Simulation summary

r2SCAN+rVV10 gives (Al, Ta) co-doped monoclinic HfO2 (P21/c) with 6.25% Al and 6.25% Ta on the cation sites (film constrained in plane to the (001) net of the polar phase, biaxially strained by -2%, own lowest-energy orientation, alloy modeled by one Hf28Al2Ta2O64 SQS) a mean bond length at Ta sites of 2.026 Å.